DFT results

Task: estimate the r2SCAN ΔSCF on r2SCAN+rVV10 geometries result for a Cl atom (in BCl; bonded to B) of the adsorbed product of the step O-H* + O-BCl2* → (O)2BCl* + HCl (earlier: BCl3 binds at O-H and loses Cl as HCl) on hydroxyl-terminated α-Al₂O₃(0001) at a bridging OH coverage of 15.3 nm⁻² (θ = 0.73 nm⁻²) (remark: not checked against measurements; the product may have lower forms).
Answer: Cl 2p3/2 XPS chemical shift referenced to the Cl atom bonded to B in the free BCl₃ molecule -4.37 eV, initial-state contribution to the chlorine 2p3/2 chemical shift from chlorine bonded to boron in BCl₃ vapour -3.20 eV and screening contribution to the Cl 2p3/2 binding energy shift with respect to Cl bound to B in gaseous BCl₃ -1.17 eV

Task: estimate the HSE06 ΔSCF on r2SCAN+rVV10 geometries result for a Cl atom (bonded to Al) of intact adsorbed AlCl3 on bare, unpassivated (001) surface of the monoclinic polymorph of HfO₂ (θ = 0.95 nm⁻²) (remark: not checked against measurements; the surface is metastable, as it has a lower form; at best metastable, as a reacted form is lower).
Answer: Cl 2p3/2 XPS chemical shift referenced to the Cl atom bonded to Al in the free AlCl₃ molecule -2.91 eV

Task: estimate the HSE06 ΔSCF on r2SCAN+rVV10 geometries result for a Cl atom (bonded to Ga of the surface; accepting an H bond from O) of reacted HCl (split into Cl (on Ga) and H (on O)) on bare β-Ga2O3(010) (coverage 0.73 per nm²) (remark: not checked against measurements; the surface is metastable, as it has a lower form; other products may be lower).
Answer: Cl 2p3/2 XPS chemical shift referenced to the Cl atom bonded to H in the free HCl molecule -2.81 eV

Task: estimate the r2SCAN ΔSCF on r2SCAN+rVV10 geometries result for a Cl atom (bonded to Al of the surface) of reacted SiHCl3 (split into Cl2HSi (on Al and N) and Cl (on Al)) on clean AlN(10-10) surface (θ = 1.08 nm⁻²) (remark: not checked against measurements; other products may be lower).
Answer: Cl 2p3/2 XPS chemical shift referenced to the Cl atom bonded to Si in the free SiHCl₃ molecule -2.75 eV, initial-state contribution to the chlorine 2p3/2 chemical shift from chlorine bonded to silicon in SiHCl₃ vapour -1.24 eV and screening contribution to the Cl 2p3/2 binding energy shift with respect to Cl bound to Si in gaseous SiHCl₃ -1.51 eV

Q: What does PBEsol ΔSCF on r2SCAN+rVV10 geometries give for a Cl atom (in Cl4W; bonded to W, and to Ni of the surface; Cl-W 2.35 Å, Cl-surface Ni 2.43 Å) of reacted WCl5 (split into Cl4W (on Ni and Si) and Cl (on Si)) on pristine NiSi(010) in the Pnma setting with b as the smallest lattice parameter (θ = 0.89 nm⁻²) (remark: not checked against measurements; the thin slab distorts; the surface is metastable, as it has a lower form; other products may be lower)?
A: The Cl 2p3/2 BE shift (after adding the work function of the surface without adsorbates, reference: Cl attached to H in HCl vapor) is -3.98 eV.

Q: What does r2SCAN ΔSCF on r2SCAN+rVV10 geometries give for a Cl atom (bonded to Mo, and to Si of the surface; one of 4 alike) of intact adsorbed MoCl5 on clean (100) surface of silicon with p(2×2) ordering of buckled dimers (θ = 0.85 nm⁻²) (remark: not checked against measurements; may be in another magnetic state; at best metastable, as a reacted form is lower; less sure, as electrons probably drifted into a level that the hole pulls down)?
A: The Cl 2p3/2 XPS chemical shift referenced to the Cl atom bonded to H in the free HCl molecule is -2.32 eV and the screening contribution to the Cl 2p3/2 binding energy shift with respect to Cl bound to H in gaseous HCl is -3.42 eV.

Task: estimate the RPBE ΔSCF on r2SCAN+rVV10 geometries result for a Cl atom (bonded to 3 Ni of the surface) of the adsorbed product of the step MoCl5 → MoCl4* + Cl* on Ni(111) (clean surface) (θ = 1.20 nm⁻²) (remark: not checked against measurements; the product may have lower forms).
Answer: Cl 2p3/2 BE shift (after adding the work function of the surface without adsorbates, reference: Cl attached to H in HCl vapor) -4.00 eV

Task: estimate the r2SCAN ΔSCF on r2SCAN+rVV10 geometries result for a Cl atom (bonded to Ta; 4.2 Å above the adsorbate-free surface's top heavy atom) of intact adsorbed TaCl5 on pristine (101) facet of anatase TiO₂ (θ = 0.86 nm⁻²) (remark: not checked against measurements).
Answer: core-level Cl 2p3/2 binding-energy shift relative to Cl bonded to Ta in gaseous TaCl₅, a mean over 5 such atoms -2.14 eV, initial-state contribution to the Cl 2p3/2 XPS shift relative to Cl bonded to Ta in the isolated TaCl₅ molecule, averaged over 5 such atoms -0.93 eV and final-state (screening) contribution to the Cl 2p3/2 binding-energy shift relative to Cl bonded to Ta in gaseous TaCl₅, averaged over 5 such atoms -1.21 eV

Task: estimate the r2SCAN ΔSCF on r2SCAN+rVV10 geometries result for a Cl atom (in AlCl2; bonded to Al, and to Zr of the surface; accepting an H bond from O) of the adsorbed product of the step O-H* + AlCl3 → O-AlCl2* + HCl on hydroxylated (001) face of monoclinic-phase ZrO₂ bearing 7.5 bridging OH groups per square nanometer (θ = 0.93 nm⁻²) (remark: not checked against measurements; the product may have lower forms).
Answer: Cl 2p3/2 XPS chemical shift referenced to the Cl atom bonded to Al in the free AlCl₃ molecule -2.86 eV, initial-state contribution to the chlorine 2p3/2 chemical shift from chlorine bonded to aluminum in AlCl₃ vapour -1.24 eV and screening contribution to the Cl 2p3/2 binding energy shift with respect to Cl bound to Al in gaseous AlCl₃ -1.62 eV

Q: What does RPBE ΔSCF on r2SCAN+rVV10 geometries give for a Cl atom (in Cl3MoO; bonded to Mo; one of 2 alike) of reacted MoOCl4 (split into Cl3MoO (on Ir and O) and Cl (on Ir)) on (111) surface of iridium with 25% of its fcc hollows occupied by oxygen in a 2×2 superstructure (θ = 0.98 nm⁻²) (remark: not checked against measurements; other products may be lower)?
A: The Cl 2p3/2 BE shift (after adding the work function of the surface without adsorbates, reference: Cl attached to Mo in MoOCl₄ vapor) is -2.32 eV.

Task: estimate the PBEsol ΔSCF on r2SCAN+rVV10 geometries result for a Cl atom (bonded to Si of the surface) of the adsorbed product of the step SiCl3* → SiCl2* + Cl* (earlier: Si2Cl6 dissociates at its bond to SiCl3; SiCl3 = trichlorosilyl) on bare β-Si3N4(0001) (coverage 0.67 per nm²) (remark: not checked against measurements; the surface is metastable, as it has a lower form; the product may have lower forms).
Answer: Cl 2p3/2 XPS chemical shift referenced to the Cl atom bonded to Si in the free Si₂Cl₆ molecule -2.01 eV

Q: What does HSE06 ΔSCF on r2SCAN+rVV10 geometries give for a Cl atom (in Cl4Ta; bonded to Ta, and to In of the surface) of reacted TaCl5 (split into Cl4Ta (on In and O) and Cl (on Ga)) on amorphous InGaZnO4 with 6.9 OH per nm² (coverage 0.86 per nm²) (remark: not checked against measurements; one small patch, and a learned potential made the glass; the surface is metastable, as it has a lower form; other products may be lower)?
A: The core-level Cl 2p3/2 binding-energy shift relative to Cl bonded to Ta in gaseous TaCl₅, a mean over 5 such atoms is -2.54 eV.